Compound & Symmetry & Method & Formation energy [eV per atom] & measured \\
\hline
calcium titanium trioxide & #127 & DFT-r2SCAN & -3.42 & CaTiO3 (orthorhombic perovskite, Pnma): formation enthalpy = -1660.6 kJ/mol, or -3.4423 eV/atom (298 K) \\
rubidium stannate & #63 & r2SCAN+rVV10 & -1.82 & - \\
RbZnAs & #194 & r2SCAN+rVV10 & -0.57 & - \\
lutetium monogermanide & #63 & DFT-r2SCAN & -0.88 & - \\
2H-molybdenum sulfoselenide & - & r2SCAN+rVV10 & -0.87 & - \\
Zr$_{2}$BBi & #194 & DFT-PBEsol & -0.61 & - \\
NH4GaH3Br & P63mc & HSE06+D3 & -0.26 & - \\
CsLaHg$_{2}$Cd$_{2}$ & #164 & DFT-r2SCAN & -0.34 & - \\